Within PET-OMat, on slabs that it relaxed and DFT didn't, cesium ruthenium oxide (CsRuO3) in P-6m2, no. 187 is found to have a weighted surface energy of the Wulff shape (slabs relaxed by MLIP only) of 0.16 J m⁻², a percentage of total facet area on the dominant form of the equilibrium habit, from slabs relaxed by a machine-learned force field (MLFF) alone of 82 %, an equilibrium crystal shape (ECS) flatness with MLFF-only slab relaxation of 1, an equilibrium morphology elongation from slabs optimized solely with a machine-learned force field of 4.04 and a Wulff shape sphericity from slabs relaxed only with a machine-learned potential of 0.76.